Simulation summary

Crystal & Symmetry & Theory & Result \\
\hline
rhombohedral AuIn2Pd2Sb (gold indium palladium antimonide) & R-3m & HSE06 & electronic density of states near the Fermi level (within about 0.2 eV) 0.382 states/eV per atom \\
tetragonal BaRh2GaAs (barium rhodium gallium arsenide) & I4mm & SevenNet-0 (machine-learned potential) & bulk modulus B0 53 GPa \\